Computed values

According to r2SCAN, $\mathrm{Pb_{Sn}}$ (6-fold site) in Ir$_{2}$PdSn$_{4}$ [R$\bar{3}$m] (1 in 16) has an energy of substitution of 0.5 eV. At the PBEsol level, the (100) face of RbAgO$_{2}$ [Cmcm] (4.6 Å film) shows a surface energy per unit area of 0.2 J/m2. According to r²SCAN+D3(BJ)-ATM, SrRh$_{2}$Zn$_{2}$ [I4/mmm] has a mean density of states in a window of roughly ±0.2 eV centred on E$_{F}$ of 0.391 states/eV per atom. At the HSE06 level, Mg$_{6}$RhAg$_{2}$ [P$\bar{3}$m1] shows a theoretical band-gap energy of 0.0 eV. At the PBEsol level, neutral $\mathrm{V_{Cl}}$ in CsCaSbCl$_{6}$ [P312] (27-atom cell, from the pure elements) shows a defect formation enthalpy ΔH$_{f}$ of 2.9 eV. According to r2SCAN, neutral $\mathrm{v_{Ni}}$ in VFe$_{2}$Ni [P4/mmm] (32-atom cell, from the pure elements) (remark: doubtful) has a defect formation enthalpy ΔH$_{f}$ of 2.2 eV. According to PBEsol, a (001) film of IrGeSe (about 14 Å thick (on the ordered crystal's own axes), with Te for the outermost Se) has an E$_{vac}$ − E$_{F}$ of 4.6 eV. At the r2SCAN level, TaV2Ir3Rh3Co3 [P-1] shows a transverse acoustic velocity v$_{T}$ in polycrystalline form of 3.518 km/s and an elastic Debye temperature θ$_{D}$ of 494.1 K. At the r2SCAN level, neutral $\mathrm{V_{As}}$ in a sheet of Te$_{2}$As$_{2}$Se (60-atom cell) (remark: doubtful: the cells may differ in a second way, such as a distortion that only some of them made, so their differences needn't come from the stated change) shows an E$_{vac}$ − E$_{F}$ of 5.1 eV. At the HSE06 level, Sr$_{4}$IrRuO$_{8}$ [Cmmm] shows a maximum spin magnetic moment on a single atom of 1.511 μ_B. According to r²SCAN+rVV10, neutral $\mathrm{V_{Se}}$ (site 2 of 3) in TaWSSe$_{3}$ [P$\bar{6}$m2] (36-atom cell) has a mean outward NN displacement Δr around the defect of 0.205 Å and a max. displacement of host atoms of 0.570 Å. According to r²SCAN+SOC, the (11$\bar{2}$0) face of CsCoF$_{3}$ [P6$_{3}$/mmc] (6.2 Å film) has a theoretical band-gap energy of 1.0 eV. According to r2SCAN, the (110) face of Pb$_{3}$SnS$_{2}$Se$_{2}$ [P4/mmm] (11.9 Å film) has an EA of 3.1 eV. At the PBEsol level, $\mathrm{Ge_{Ga}}$ (site 2 of 2) in ordered Ga$_{0.6}$Al$_{0.4}$As [I$\bar{4}$m2] (1 in 9) shows an energy of substitution of 1.4 eV. According to HISS, the (100) surface of Zn2SnSiAs4 [I-42m] (11.4 Å film) has an ionisation energy of 5.9 eV. At the optB88-vdW level, the (11$\bar{2}$0) face of Al$_{4}$PAsSb$_{2}$ [P3m1] (4.1 Å film) shows an EA of 3.7 eV.